Calculated properties

Compound & Space group & System & Functional & Remark & Result \\
\hline
B-doped layered hexagonal GaN (20.8% of cation sites, layers held flat) & - & no applied stress, one SQS realization with cell contents Ga$_{38}$B$_{10}$N$_{48}$ & r²SCAN+rVV10 & not checked against measurements & cell length a 3.074 Å; c lattice parameter 5.357 Å \\
diffusion of the interstitial H along the Σ9 (221)[1-10] symmetric tilt grain boundary in CsCl-type NiAl & - & - & r²SCAN & not checked against measurements & migration barrier along [1-10] 0.40 eV; migration barrier along [11-4] 0.71 eV; lowest-direction migration energy relative to bulk -0.15 eV; migration barrier in the easiest direction minus the bulk's, plus the segregation energy -0.72 eV \\
F-terminated α-cristobalite SiO$_{2}$(101) (4.9 F/nm²) & - & N atom (bonded to H and 2 C, and to Si of the surface) of intact adsorbed HNMe2, surface coverage 0.61 nm⁻² & HSE06 ΔSCF on r²SCAN+rVV10 geometries & not checked against measurements & core-level N 1s binding-energy shift (relative to N bonded to H and 2 C in gaseous HNMe2) 2.18 eV \\
missing oxygen atom in amorphous In-Ga-Zn oxide with In, Ga and Zn in the atomic ratio 1:3:6 & - & independent structural model 1 with 154 atoms & HSE06 + transition-state theory with r²SCAN prefactors & a learned potential made the glass; not checked against measurements & activation energy for defect diffusion (charge +2, 100–400 °C) 1.67 eV; lg(D$_{0}$ / cm² s⁻¹), charge state +2, Arrhenius fit over 100–400 °C -0.5 \\
amorphous indium-gallium oxide (1:2 In:Ga) & - & Ga atom (bonded to 4 O at 1.82 to 1.92 Å) (the higher in coupling of 2 such), quenched sample no. 2, free of defects & LAK on r²SCAN geometries & such values missed their lab check; a learned potential made the glass & ⁷¹Ga C_Q 20.6 MHz \\
the gas-phase reaction Si(CH3)3(OCH3) + Si(OH)(CH3)(OSiH3)2 → Si(CH3)(OSiH3)2(OSi(CH3)3) + CH3OH & - & second reactant: a molecular model of a silanol beside a methyl; surface modeled: a low-k organosilicate & ωB97M-V//ωB97X-D3(BJ) & not checked against measurements & enthalpy barrier at 298 K with respect to the free reactants on the singlet potential energy surface 89.9 kJ/mol \\
the reaction IrF6* + AlCl3* → IrF5* + AlCl3F* on Al/Ir-terminated IrAl(110) & - & - & optB88-vdW//rev-vdW-DF2 & this method puts whole depositions too far uphill; the surface itself rearranges & reaction energy E$_{rxn}$, non-interacting separate adsorbates -2.34 eV \\
reactant complex of the gas-phase reaction MoH2Cp2 + SiH3OH → MoH(OSiH3)Cp2 + H2 & - & singlet; second reactant: a molecular model of a lone silanol, in its smallest model; surface modeled: silica & r²SCAN-D4//ωB97X-D3(BJ) & not checked against measurements & ΔH(298 K) relative to separated reactants -35.2 kJ/mol \\
strontium interstitial in methylated silica glass (SiCOH) with two methyls per three silicon atoms & - & in the +2 charge state, mean over the most stable site of each cell & r²SCAN & the glass is a bond-switching model & QTAIM charge of Sr 1.74 e; total spin moment M$_{tot}$ 0 μB \\
As$_{2}$Se$_{3}$ (amorphous) & - & reaction As-Se + H2O → As-OH + H-Se of one molecule with one As-Se bond, post-reaction structure for one scissile bond (2.52 Å, chosen for a low TS), attacked As center bound to 3 Se, leaving-group Se to 2 As at 87° to the scissile bond & r²SCAN+rVV10 & a learned potential made the glass & As(attacked)–Se(leaving) distance 3.13 Å; distance between the attacked As and the O of the molecule 1.79 Å; separation between the incoming molecule's O and the transferred H 4.46 Å; internuclear distance r from the migrating H to the leaving-group Se 1.49 Å \\
H at an interstitial site in low-density amorphous InGaZnO$_{4}$, ρ = 5.24 g cm⁻³ & - & independent structural model 6 with 168 atoms & HSE06 (relaxed in HSE06) + transition-state theory with r²SCAN prefactors & a learned potential made the glass; the activation energy is too high, to judge by measurements & activation energy for defect diffusion (charge +1, 100–400 °C) 1.44 eV; lg(D$_{0}$ / cm² s⁻¹), charge state +1, Arrhenius fit over 100–400 °C -1.5 \\
m-ZrO$_{2}$ & - & O monovacancy adjacent to an interstitial H atom (V$_\text{O}$–H$_\text{i}$), charge -2, spin 1/2, on the O site with 4 Zr at a mean 2.21 Å, about C1 symmetry, nucleus: Zr with 1 H at 2.07 Å and 6 O at 2.07 to 2.31 Å, 3.27 Å from the atom with the most spin & r²SCAN on HSE06 geometries & not checked against measurements & quadrupole interaction constant eQV_zz/h for zirconium-91 25.3 MHz \\
hydrogen interstitial defect in amorphous In-Ga-Zn oxide of metal composition In:Ga:Zn = 2:1:3 & - & mean of the samples & r²SCAN & a learned potential made the glass; not checked against measurements; the RPA puts such levels lower in energy & depth of the (+1/-1) level below the conduction band edge with each charge state at its most stable site and only the hydride counted at -1 -1.12 eV \\
aqueous half-reaction [WO(OH)4(H2O)]⁻ + H⁺ + e⁻ ⇌ [W(OH)5(H2O)]⁻ & - & - & PBE0-D3(BJ)/SMD//B3LYP-D4 with no outer waters & the same calculation in ωB97M-V/SMD missed its lab check; the method's mean absolute error on like measurements is 0.38 V & E°_red (vs. SHE) -1.31 V \\
gaseous Hf(vinyl)4⁻ & - & doublet, anion of: tetravinylhafnium & ωB97X-D3(BJ) & - & Hirshfeld atomic charge of Hf 0.60 e; Hirshfeld charge on each vinyl ligand -0.40 e; Hirshfeld spin population on the Hf atom 0.49; Hirshfeld spin population on each vinyl ligand 0.12 \\
HCN(ads) on PtSi(011) (b < a < c setting) with outermost Si layer & - & - & rev-vdW-DF2 & this method missed its lab check & adsorption energy ΔE$_{ads}$ (exothermic negative) -1.17 eV; formation energy relative to CH$_{4}$(g), NH$_{3}$(g) and H$_{2}$(g) 2.04 eV \\
Ge-Ge cleavage by OH⁻(aq) in SiGe modeled as the GeH(SiH$_{3}$)$_{2}$-GeH$_{3}$ cluster & - & direct mechanism with no adduct intermediate, 3 additional explicit waters, etchant concentration 1 mol/L & r²SCAN-D4/SMD//B3LYP-D4 & this method missed its lab check; the change with temperature is unreliable; ωB97M-V's barriers for Ge and SiGe are far above those from measured etch rates & log10 k (Eyring, per bond, k in s⁻¹, 80 °C, 1 M etchant) -3.5 \\
gas-phase reaction SnBr → Sn + Br & - & - & a collision-limit estimate on ωB97M(2)//PBE0-D3(BJ) & not checked against measurements; spin-orbit coupling is treated only roughly & upper-limit estimate of log10(k$_{∞}$ / s⁻¹) at T = 200 °C -20.4; upper-limit estimate of log10(k$_{∞}$ / s⁻¹) at T = 300 °C -14.5; upper-limit estimate of log10(k$_{∞}$ / s⁻¹) at T = 400 °C -10.3 \\
amorphous gallium-zinc oxide (2:1 Ga:Zn) & - & Ga atom (bonded to 4 O; 2.84 Å from the defect) at interstitial H (charge +1; as a hydroxyl; nearest metals Ga at 2.4 Å, Zn at 2.5 Å, Ga at 2.7 Å, Ga at 2.8 Å and Zn at 2.8 Å) & LAK on r²SCAN geometries & such values missed their lab check; a learned potential made the glass & ⁷¹Ga C_Q -21.6 MHz \\
dissociative attachment of a free electron to an isolated SnBr molecule producing Sn and Br⁻ & - & - & CCSD(T)//ωB97X-D3(BJ) & not checked against measurements; an atom's spin-orbit lowering may be too small & thermodynamic energy threshold E$_{thr}$ at 0 K 0.02 eV \\
the gas-phase ion-pair formation e⁻ + CoI(CO)3 → CoI(CO)2⁻ + CO⁺ + e⁻ & - & - & r²SCAN-D4//ωB97X-D3(BJ) & not checked against measurements; a ground state's spin is unsure & thermodynamic energy threshold E$_{thr}$ at 0 K 12.83 eV \\
surface reaction POF$_{3}$(a) → PF$_{3}$(a) + O(a) on Ir(111) at a pre-existing PF$_{3}$ coverage of 2.9 nm⁻² & - & surface cell area 1.03 nm² & r²SCAN+rVV10//rev-vdW-DF2 & not checked against measurements & reaction energy E$_{rxn}$, non-interacting separate adsorbates -0.67 eV \\
Ru2Si & Pnma & (010) top surface, current along [100], single crystal with fully diffuse surfaces & r²SCAN + a Boltzmann size-effect model & not checked against measurements; its bulk resistivity comes from a calculation that missed its lab check & electrical resistivity at T = 295 K for a square cross-section interconnect line with 5 nm width 93.0 uOhm cm; electrical resistivity at T = 295 K for a square cross-section interconnect line with 10 nm width 74.4 uOhm cm; electrical resistivity at T = 295 K for a square cross-section interconnect line with 20 nm width 65.4 uOhm cm \\
wurtzite GaN co-doped with Ca (16.7% of cation sites) and Ta (8.33% of cation sites) & - & unstressed single-domain crystal, disorder represented by a single Ga$_{36}$Ca$_{8}$Ta$_{4}$N$_{48}$ quasirandom cell & LDA & not checked against measurements & elastic constant C$_{11}$ 265 GPa; elastic constant C$_{12}$ 127 GPa; elastic constant C$_{13}$ 111 GPa; elastic constant C$_{33}$ 252 GPa; elastic constant C$_{44}$ 66 GPa \\
m-HfO$_{2}$ & - & Hf-site Si adjacent to a Hf monovacancy (Si$_\text{Hf}$–V$_\text{Hf}$), charge -3, spin 1/2, about C1 symmetry, nucleus: Hf with 7 O at 2.04 to 2.24 Å, 2.21 Å from the atom with the most spin & HSE06 & the isotropic part lacks core polarization & ¹⁷⁷Hf HFC principal value A$_{ii}$ (lowest in magnitude) -17.0 MHz; ¹⁷⁷Hf principal hyperfine coupling constant (middle by magnitude) -17.7 MHz; ¹⁷⁷Hf HFC principal value A$_{ii}$ (greatest in magnitude) -19.3 MHz \\
Mn at the Σ5 (310)[001] symmetric tilt grain boundary in bcc Mo & - & replacing Mo, 1.27 solute atoms per nm² & LDA + Landauer transport & the same calculation in r2SCAN missed its lab check on pure metals' clean boundaries; the functionals differ widely on the added resistance; what a magnetic solute adds depends strongly on the functional; the functionals differ on the solute's moment; may not be converged & RA_↑ 1.40 fΩ m²; spin-down channel area-specific resistance 1.26 fΩ m² \\
gaseous TaCl2Br & - & name: bromodichlorotantalum & PBE0-D3(BJ)//ωB97X-D3(BJ) & not checked against measurements & VDE of the anion 1.86 eV \\
Cu & Fm-3m & C at a vacancy trap site, equilibrium vacancies, 1 bar CH$_{4}$ + 1 bar H$_{2}$, compound formation excluded & RPBE on rescaled r²SCAN geometries & not checked against measurements & common logarithm of the equilibrium C-to-host atom ratio in solid solution at 100 °C -54.7; common logarithm of the equilibrium C-to-host atom ratio in solid solution at 400 °C -27.5; common logarithm of the equilibrium C-to-host atom ratio in solid solution at 800 °C -14.7 \\
Al(CH3CH(CH2)CH3)(EtCp) adsorbed on Al/Co-terminated CoAl(110) & - & - & RPBE//rev-vdW-DF2 & the same calculation in rev-vdW-DF2 missed its lab check; the program warned about an electronic state & formation energy relative to Al(s), CH$_{4}$(g) and H$_{2}$(g) 10.03 eV \\
the gas-phase reaction ZnCl2 → ZnCl + Cl & - & - & ωB97M-V//PBE0-D3(BJ) & - & enthalpy change for the reaction at 298 K 430.9 kJ/mol \\
neutral Al atom interacting with a neutral As atom in vacuum & - & lowest-energy electronic solution found, head-on encounter, energy as E$_{CM}$ & scalar-relativistic ωB97M-V & not checked against measurements & distance of closest approach r$_{0}$ at E = 1000 eV 0.4743 Å; distance of closest approach r$_{0}$ at E = 3000 eV 0.3141 Å \\
H-passivated Ge(100)-2×1 surface made up of H–Ge–Ge–H dimers & - & band of the umbrella of CH3 bonded to N (2 modes per cell) at the reacting site after the step Ge-H* + SiMe3(NMe2) → Ge-NMe2* + SiHMe3, cell area 1.3 nm² & PBEsol & not checked against measurements; the product may have lower forms & IR intensity per cell with the field normal to the surface 2.7 km/mol \\